DFT results

Q: What does HSE06 give for Mn on Ga's site next to interstitial Li in wurtzite GaN in P63mc (in its lowest form at each charge) (remark: the pair may not be bound; not checked against measurements)?
A: The E(2+/+) - E_VBM is 0.49 eV, the pressure coefficient of the (+2/+1) charge transition level with respect to the valence band edge is 4 meV/GPa and the pressure derivative of the (+2/+1) level depth below the conduction-band minimum is 34 meV/GPa.

Task: estimate the DD-RSH-CAM result for the Rh_Zn defect in ordered Mg₀.₅Zn₀.₅O in No. 26 (alloy with ordered site occupancies) (remark: less sure for a partly filled d or f shell; the host's gap may be too wide).
Answer: E(0/-) - E_VBM 5.61 eV and E_CBM - E(0/-) 0.12 eV